Computed values

Within r²SCAN+rVV10, Lu₄O₅ in C2/m is found to have a calculated smallest direct band-gap energy Eg,dir of 1.39 eV.
Mg3Co9Si16O39(CN)F9 in P1 was studied in r²SCAN+U+rVV10, where its theoretical density equals 3.38 g/cm^3 and its ΔE vs. competing phases equals 42 meV atom⁻¹.
Within HSE06, Ca2RuO5 in P21/c (remark: the magnetic order is undecided) is found to have a maximum on-site magnetic moment of 1.00 Bohr magnetons, a μ0M of 0.23 T and a lowest energy among non-FM spin configurations, referenced to FM of 0.0 meV per magnetic atom.
Sr2Ca3O5 in C2/m was studied in r2SCAN, where its volume equals 15.2 Å3/atom.
Within r2SCAN, LaO₄Pd₂ in I4₁/a is found to have a ΔEf of -1.78 eV per atom.
CaGeMn₃ in C2 was studied in r2SCAN, where its net spin moment equals 0.00 Bohr magnetons per atom.
Within r2SCAN, NbSb₄V in Cm is found to have a volume of 21.9 Å3/atom.
Mo₂O₅Zr in P1̄ was studied in r2SCAN, where its net spin moment equals 0.00 Bohr magnetons per atom.
Within r2SCAN, RhSbTe in P2₁3 is found to have a shear modulus G of 73 GPa and a modulus of elasticity in tension of 180 GPa.
Ni₂Pd₄Y (151) in Cmmm was studied in PBEsol, where its work function φ equals 4.35 eV.
Within PBEsol+DMFT at 600 K with a fixed double counting, CoMn₂SnTi₂ in P3̄m1 (double counting: fixed, bands: pbesol, kelvin: 600) is found to have a spectral weight on magnetic ions normalised to the total at the poorer edge of the DMFT energy gap, assigned 0 if there is no gap or a broad band sets it of 0.00 %.
Within r2SCAN, HfO₃Zn in Pca2₁ is found to have a ΔEf of -2.87 eV per atom.